Formula	System	Method	Remark	Calculated Γ-point band gap of the product supercell [eV]
amorphous InGaZnO4 network	reaction In-O + HBr → In-Br + H-O of one molecule with one In-O bond, one 2.09 Å bond, chosen for its low-lying saddle point, between the attacked In (bonded to 5 O) and the leaving O (bonded to 1 Zn and 2 In, at 93° and 132° to the bond)	r2SCAN+rVV10	a learned potential made the glass; the molecule falls apart with no barrier	1.36